According to PBEsol, the band of the antisymmetric Si-O stretch of O bonded to two Si (one mode per cell) at the reacting site after the step O-SiMe3* + Si2Cl6 → O-Si(SiCl3)Cl2* + SiMe3Cl (earlier: SiMe3(NMe2) binds at O-H and loses NMe2 as HNMe2; SiCl3 = trichlorosilyl) on alpha-cristobalite SiO2 (101) surface carrying 4.9 × 10¹⁴ single silanols/cm² (1.6 nm² cell) (remark: not checked against measurements; the product may have lower forms; rough, from few k-points) has an IR intensity per cell summed over both in-plane directions of 10 km/mol.